Computed values

## silanol-terminated SiO2(101) in the α-cristobalite structure, αOH = 4.9 OH/nm² (single silanols only), reaction O-Mo(NtBu)2(NMe2)* + H2S → O-Mo(NtBu)2(SH)* + HNMe2 (co-reactant's ligand exchange; following O-H* + Mo(NtBu)2(NMe2)2 → O-Mo(NtBu)2(NMe2)* + HNMe2; the grafted Mo is bonded to one O of the surface), surface cell area 1.63 nm²
transition-state theory on HSE06-D3(BJ)//r2SCAN+rVV10 results
remark: r2SCAN+rVV10 missed its lab check on barriers; the products lie above the transition state
log₁₀ of the first-order rate constant for crossing the barrier from an intermediate, in s⁻¹, at 300 °C: 7.8
log₁₀ of the first-order rate constant for crossing the barrier from an intermediate, in s⁻¹, at 400 °C: 8.4